Simulation summary

thermal ALD cycle RhH(PF₃)₄/purge/O₂/purge/H₂/purge for Rh growth on Rh(111), doses: 10 Pa for 2 s then 100 Pa for 10 s then 100 Pa for 10 s, with 5 s purges / a mean-field microkinetic model on rev-vdW-DF2 (worse than guessing on published processes) (remark: this model missed its lab check; no growth of Rh; that may be false, as this functional puts deposition too far uphill; the precursor alone deposits more if its residues can form a compound; a gap in growth may be false, as a full layer can jam in the model) / net growth per cycle of rhodium at a deposition temperature of 200 °C: 0.023 atoms/nm²